At the CCSD(T)//ωB97X-D3(BJ) level, the gas-phase dissociative ionization e⁻ + SnH3(SH) → SnH2(SH)⁺ + H + 2 e⁻ (remark: not checked against measurements) shows a thermodynamic threshold (T = 0 K) of 10.41 eV.
According to scalar-relativistic r²SCAN, the gallium–thallium neutral-atom pair in isolation (lowest state identified, spin-unrestricted SCF) (remark: spin-contaminated, so the true ground state's may differ) has a N↑ − N↓ at 0.35 Å separation of 2.
According to r²SCAN+rVV10//rev-vdW-DF2, O3* dissociation to O2* + O* at the (211) surface of rhodium (remark: the same calculation in rev-vdW-DF2 missed its lab check; it probably has a faster way to split; no saddle, as the path falls straight to the products; the slab's lower magnetic state isn't used; the top lies below the separated reactants or products) has an energy of the highest point on the proposed path relative to the adsorbed reactant of -0.17 eV and an apparent barrier along the proposed path, referenced to the gas-phase reactant of -3.54 eV.
At the transition-state theory on r²SCAN+rVV10 level, H2 adsorbed on amorphous SiO2 (4.1 OH per nm²) with Mo(NtBu)2(NMe2)2 chemisorbed at a surface O-H site as O-Mo(NtBu)2(NMe2)* after loss of one dimethylamine molecule (1.45 nm² surface unit cell) (remark: not checked against measurements; one patch of a glass that a learned potential made; the slab has a lower form) shows a base-10 logarithm of the Arrhenius A factor for non-dissociative desorption in s⁻¹ at 250 °C of 12.5, a log10 of the molecular desorption rate constant in s⁻¹ at 150 °C of 12.9, a log10 of the molecular desorption rate constant in s⁻¹ at 250 °C of 12.8, a log10 of the molecular desorption rate constant in s⁻¹ at 350 °C of 12.8 and a log10 of the molecular desorption rate constant in s⁻¹ at 450 °C of 12.7.
At the PBE0-D3(BJ)/SMD//B3LYP-D4 level, aqueous acid attack by H3O⁺ on cluster-modeled SiCN (Si(NH2)3-N(CH3)SiH3) with hydrolytic Si-N bond rupture (plus 3 explicit H2O, etchant conc. 1 M, proceeding associatively) (remark: this method missed its lab check; in ωB97M-V/SMD it lies below a neighboring minimum, so is no barrier from that side) shows a Gibbs energy change from the isolated reactants to the fifth transition state (H transfer) at 25 °C of -63.9 kJ mol⁻¹.
According to r²SCAN molecular dynamics, one impact of a neutral 25 eV Ar atom on Si(100)-(2×1), with one Br on each dimer atom (incident along the normal, aimed at a point 0.1 Å from the highest Si atom, on a line that passes 0.77 Å from Br 2.1 Å above the top and 0.10 Å from Si at the top, slab at 0 K, depths below the host's highest atom, negative above it) (remark: one trajectory, not a mean) has a depth of the incident particle at 1.2 fs of -5.87 Å, a depth of the incident particle at 7.1 fs of -5.22 Å, a depth of the incident particle at 13 fs of -4.57 Å, a depth of the incident particle at 19.2 fs of -3.93 Å, a depth of the incident particle at 26.9 fs of -3.33 Å and a depth of the incident particle at 28.7 fs of -3.25 Å.
At the r²SCAN level, CrB-type NbB (after r2SCAN structural relaxation, unit cell with c < a < b) shows a resistivity–mean free path product for transport along a, constant-λ approximation of 19.0 ×10⁻¹⁶ Ω m², a ρ₀λ product along b (constant mean free path approximation) of 12.9 ×10⁻¹⁶ Ω m², a ρ₀λ product along c (constant mean free path approximation) of 12.6 ×10⁻¹⁶ Ω m² and a ρ0λ from the directionally averaged conductivity in the constant-mean-free-path approximation of 14.3 ×10⁻¹⁶ Ω m².
At the harmonic transition-state theory on optB88-vdW//rev-vdW-DF2 level, the elementary step CH3C* → CH3* + C* on CoAl(110) with mixed Al/Co termination (remark: the same calculation in rev-vdW-DF2 missed its lab check on barriers) shows a log10 of the forward rate constant in s⁻¹ at 200 °C of -4.2, a log10 of the forward rate constant in s⁻¹ at 300 °C of -1.2 and a log10 of the forward rate constant in s⁻¹ at 400 °C of 0.9.
At the ωB97M-V without VV10//ωB97X-D3(BJ) level, gaseous ZrCl4(OH2) (name: aquatetrachlorozirconium) shows a dipole moment of 4.57 D.
At the HSE06 level, a hydrogen interstitial (H(i)) in zinc-blende Si0.5Ge0.5 (alloy with ordered site occupancy, spin-only moment 0 μ_B at charge state +1, 1 μ_B at charge state 0, higher-energy metastable configuration at charge state 0) (remark: one charge is never the lowest (negative U); such values missed their lab check) shows a relaxation energy in charge state +1, from the equilibrium geometry of charge state 0 of 0.08 eV, a mean number of phonons emitted (Huang–Rhys factor) on relaxing in charge state +1 from the charge 0 geometry of 3.3, an effective phonon energy ħΩ in charge state +1, along the +1/0 configuration coordinate of 23 meV, a relaxation energy in charge state 0, from the equilibrium geometry of charge state +1 of 0.06 eV, a mean number of phonons emitted (Huang–Rhys factor) on relaxing in charge state 0 from the charge +1 geometry of 3.1 and an effective phonon energy ħΩ in charge state 0, along the +1/0 configuration coordinate of 19 meV.
According to CCSD(T)//ωB97X-D3(BJ), the gas-phase dissociative electron attachment e⁻ + TeMeBr → TeMe⁻ + Br (remark: not checked against measurements) has a thermodynamic threshold (T = 0 K) of 0.45 eV.
According to PW6B95-D3(BJ)//ωB97X-D3(BJ), the gas-phase reaction MoH2Cp2 + SiH3NHSiH3 → MoH(N(SiH3)2)Cp2 + H2 (second reactant: a molecular model of an imide bridge; surface modeled: silicon nitride) (remark: not checked against measurements) has a Δ‡H at 298 K (singlet PES, referenced to separated reactants) of 209.1 kJ mol⁻¹.